Computed values

Calculations on PaCs₂Cl₂F₄ in C2/m, No. 12 with r2SCAN+rVV10 yield a nearest-neighbour bond length d(Pa–F) of 2.16 Å, a nearest-neighbour bond length d(Pa–Cl) of 2.74 Å and a nearest-neighbour bond length d(Cs–F) of 3.06 Å.